Calculated properties

When Ca/Hf co-substituted Al0.67Sc0.33N in the layered hexagonal phase, kept flat, with cation-site fractions of 4.17% and 4.17%, respectively (no applied stress, one SQS realization with cell contents Al28Sc16Hf2Ca2N48) is calculated with LDA (remark: not checked against measurements), the energy above the wurtzite phase is 17.6 meV per formula unit. We ran PBEsol ΔSCF on r²SCAN+rVV10 geometries on a Cl atom (bonded to Ga of the surface) of reacted HCl (split into Cl (on Ga) and H (on N)) on pristine GaN(10-10) (at a coverage of 1.01/nm²) (remark: its lab check passed, but had no case like this; other products may be lower) and found that its Cl 2p3/2 core ionization energy (relative to the vacuum level of the surface with no adsorbate, calibrated using one experimental peak) is 203.41 eV.